Simulation summary

Crystal, Case, Functional, Remark, Result
a shorted capacitor of polar (Pca21) Hf0.5Zr0.5O2 (001) between Mo(110) electrodes, "8 cation planes thick, ordered alloy, bcc Mo strained to fit the film, abrupt single-domain model, polarization counted from cubic fluorite, with 1/2 H added for each outermost cation at its top interface, polarized away from the top interface, at the interface that the polarization points toward", r2SCAN+rVV10, not checked against measurements; the film reconstructed here, number of contacts per unit area between film O and electrode Mo atoms 11.4 per nm²; min. contact length (film O to electrode Mo) 2.10 Å; interatomic distance averaged over O(film)···Mo(electrode) contacts 2.17 Å; number of contacts per unit area between film Hf and electrode Mo atoms 15.1 per nm²; min. contact length (film Hf to electrode Mo) 2.78 Å; interatomic distance averaged over Hf(film)···Mo(electrode) contacts 3.33 Å
a shorted capacitor of polar (Pca21) ZrO2 (001) between Mo(110) electrodes, "8 cation planes thick, bcc Mo strained to fit the film, abrupt single-domain model, polarization counted from cubic fluorite, at the interface that the polarization points toward", r2SCAN+rVV10, not checked against measurements; the film reconstructed here, number of contacts per unit area between film O and electrode Mo atoms 12.5 per nm²; min. contact length (film O to electrode Mo) 2.09 Å; interatomic distance averaged over O(film)···Mo(electrode) contacts 2.19 Å; number of contacts per unit area between film Zr and electrode Mo atoms 27.5 per nm²; min. contact length (film Zr to electrode Mo) 2.79 Å; interatomic distance averaged over Zr(film)···Mo(electrode) contacts 3.22 Å